Calculated properties

* interstitial H near the interfaces of HfO2 over SiO2 on Si(001), 2.8 Å deep in a-SiO2 beyond interface no. 3 (second interface of SiO2 with HfO2), attached to 1 O at charge state +1, to 1 Si at charge state -1: TASK (remark: one site in one model; shallow levels aren't counted; includes a wider rearrangement of the stack; its rebonding leaves an atom further out short of a bond) stable defect charge at EF − EV = 0, with EV that of Si 1 e, stable defect charge at the n-type limit of the Si gap (EF = E_CBM) -1 e